Calculated properties

LAK on r2SCAN geometries gives an O atom (neighbours Zn at 1.84 Å (which has 3 O), Ga at 1.86 Å (4 O), Zn at 1.90 Å (4 O); 3.05 Å from the defect) at an O vacancy (charge +2; the missing O was bonded to 2 Ga and 1 Zn; nearest metals Zn at 2.8 Å, Ga at 3.0 Å, Ga at 3.1 Å, Ga at 3.1 Å and Zn at 3.1 Å) in low-density a-InGaZnO$_{4}$ (ρ = 5.24 g/cm³) (remark: such values missed their lab check; a learned potential made the glass; includes a lasting rearrangement of the glass) an oxygen-17 quadrupolar coupling C_Q of 5.71 MHz and a quadrupolar asymmetry parameter η$_{Q}$ of 0.28.